Computed values

formula	space group	functional	energy of formation [eV per atom]
C2 N3 Zr5	#166	DFT-PBEsol	-1.59